Calculated properties

We ran hybrid DFT (HSE06) on Sr2BN2F [No. 62] and found that its calculated Eg^dir is 3.74 eV.
When rutile TiO2 [P42/mnm] is calculated with DFT (r2SCAN), the bulk modulus is 235 GPa. Experiment gives it a bulk modulus of 210 GPa (rutile, 298 K).
We ran hybrid DFT (HSE06) on Cs2CoPd2Se4 [No. 69] and found that its net magnetic moment μ is 0.33 Bohr magnetons per atom.
We ran r2SCAN+rVV10 on Rb2TeSe2 [No. 36] and found that its formation enthalpy is -0.99 eV atom⁻¹.
When InAl2P3 [No. 9] is calculated with the RPA on formation and cohesion (on r2SCAN's orbitals) (remark: from fcc In), the RPA energy of formation ΔEf is -0.64 eV atom⁻¹.
We ran DFT (r2SCAN) on the (121) facet of HfVW [No. 74] and found that its workfunction is 3.88 eV.
When FePt3 [No. 187] is calculated with DFT (r2SCAN), the rigidity modulus is 67 GPa and the E-modulus is 183 GPa.
We ran DFT (r2SCAN) on Ni3Cu [Pm-3m] and found that its volume per atom is 10.7 Å3/atom.
When Hf6Zn7 [No. 166] is calculated with DFT (r2SCAN), the net magnetic moment μ is 0.00 Bohr magnetons per atom.
When LaCu4Al [No. 65] is calculated with derived from the RPA on the volume (on r2SCAN's orbitals), the mass density ρ within the random phase approximation (RPA) is 7.08 g/cm^3.
When PtBe4Al [No. 216] is calculated with MS2, the volume per atom is 9.8 Å3/atom.
We ran r2SCAN+rVV10 on the (110) facet of cadmium tin diphosphide chalcopyrite and found that its γ_surf is 0.83 J/m².
We ran r2SCAN+rVV10 on CuZr2S4 [No. 227] and found that its volume per atom is 19.9 Å3/atom.
When the (201) facet of YCoSn [No. 62] is calculated with DFT (r2SCAN), the γ_surf is 1.32 J/m².
When NbCoAs [Pnma] is calculated with derived from the RPA on formation and cohesion (on r2SCAN's orbitals), the gravimetric heat of formation (RPA, exothermic positive) is 0.694 kJ/g.
We ran DFT-PBEsol on the (130) facet of Ti2NbSi [No. 86] and found that its γ_surf is 2.38 J/m².
We ran DFT (r2SCAN) on Mg5ZnO6 [C2/m] and found that its mass per unit volume is 4.18 g/cm^3, its energy above the lowest-energy combination of other phases is 15 meV atom⁻¹ and its energy of cohesion is 4.99 eV atom⁻¹.
When the (01-12) surface of Ti3NbAl2 [P-3m1] is calculated with DFT (r2SCAN), the workfunction is 4.14 eV.
When Mg4Rh7P6 [No. 229] is calculated with DFT (r2SCAN), the mass per unit volume is 6.89 g/cm^3, the energy above the lowest-energy combination of other phases is -10 meV atom⁻¹, the energy of cohesion is 4.68 eV atom⁻¹ and the DOS at the Fermi level is 0.26 per eV per atom.
We ran r2SCAN+rVV10 on Cd3Se2S [No. 9] and found that its calculated energy gap is 1.16 eV.
We ran DFT (r2SCAN) on A15 V3As [No. 223] and found that its net magnetic moment μ is 0.00 Bohr magnetons per atom.
We ran DFT (r2SCAN) on SrMgP2O7 [P21/c] and found that its bulk modulus is 68 GPa.
We ran DFT (r2SCAN) on the (0001) facet of Fe2Co3Ga [No. 164] and found that its γ_surf is 2.63 J/m².
When the (20-3) facet of TeCl [No. 12] is calculated with r2SCAN+rVV10, the γ_surf is 0.19 J/m².
We ran DFT (r2SCAN) on Co2Sc2O3S2 [No. 44] and found that its volume per atom is 14.5 Å3/atom.
When Sc2Ni3Ge4 [No. 64] is calculated with DFT (r2SCAN), the rigidity modulus is 64 GPa and the E-modulus is 165 GPa.
We ran r2SCAN+rVV10 on the (011) facet of Ho4InSe2 [No. 63] and found that its γ_surf is 1.10 J/m².
We ran DFT (r2SCAN) on the (10-14) surface of Rb2Mg3H8 [R-3m] and found that its γ_surf is 0.31 J/m².
We ran DFT (r2SCAN) on Sr2Pt3O8 [R-3m] (no spin) and found that its volume per atom is 14.3 Å3/atom.
We ran DFT (r2SCAN) on AsSe2 [C2] and found that its mass per unit volume is 4.46 g/cm^3, its energy above the lowest-energy combination of other phases is 13 meV atom⁻¹ and its energy of cohesion is 2.75 eV atom⁻¹.
We ran DFT (r2SCAN) on LiAl5S8 [F-43m] and found that its rigidity modulus is 43 GPa and its E-modulus is 110 GPa.
We ran DFT (r2SCAN) on the (102) facet of La3Ta2N6 [No. 139] and found that its workfunction is 2.83 eV.